## otherwise hydrogen-terminated Si(110) surface, reaction F* + H* → HF(g) (recombinative desorption) at two bonded surface atoms (Si-F and Si-H), cell cross-section 1.25 nm² parallel to the surface
transition-state theory on HSE06-D3(BJ)//r2SCAN+rVV10 with a CCSD(T) cluster correction results
remark: r2SCAN+rVV10 missed its lab check on barriers; the products lie above the transition state
base-10 logarithm of the barrier-crossing rate constant in s⁻¹ at 400 °C: -10.7
base-10 logarithm of the barrier-crossing rate constant in s⁻¹ at 600 °C: -5.2
base-10 logarithm of the barrier-crossing rate constant in s⁻¹ at 800 °C: -1.7
base-10 logarithm of the barrier-crossing rate constant in s⁻¹ at 1000 °C: 0.7

## otherwise clean Si(001)-2×1 with rebonded SB steps, reaction CH3* + H* → CH4(g) (recombinative desorption) at two neighbouring rebonded atoms at a step's foot (Si-CH3 and Ge-H), 4.73 nm² cell
transition-state theory on rev-vdW-DF2//r2SCAN+rVV10 results
remark: r2SCAN+rVV10 missed its lab check on barriers; its electronic state is in doubt; the steps were kept buckled, though a level form with spins is lower in some methods
base-10 logarithm of the barrier-crossing rate constant in s⁻¹ at 400 °C: -4.7
base-10 logarithm of the barrier-crossing rate constant in s⁻¹ at 600 °C: -0.6
base-10 logarithm of the barrier-crossing rate constant in s⁻¹ at 800 °C: 2.0
base-10 logarithm of the barrier-crossing rate constant in s⁻¹ at 1000 °C: 3.8

## a-SiO2 surface, OH coverage 4.1 nm⁻², etch step (*O)3SiF + HF(g) + H2O(g) → (*O)2SiF2 + *OH + H2O(g) (HF breaking the Si-O back bond, with H2O as the proton's relay), initial Si site coordination: 1 F at 1.59 Å + 3 O at 1.60/1.62/1.63 Å, A_cell = 1.45 nm²
transition-state theory on RPBE//r2SCAN+rVV10 results
remark: r2SCAN+rVV10 missed its lab check on barriers; a higher saddle may lie on the way; one patch of a glass that a learned potential made; one site of one small amorphous model; the reference surface relaxed to a lower form; the surface is metastable, as it has a lower form
log10 of the unimolecular rate constant in s⁻¹ at 25 °C, adsorbed state to transition state: -2.3
log10 of the unimolecular rate constant in s⁻¹ at 250 °C, adsorbed state to transition state: 3.5
log10 of the unimolecular rate constant in s⁻¹ at 600 °C, adsorbed state to transition state: 6.6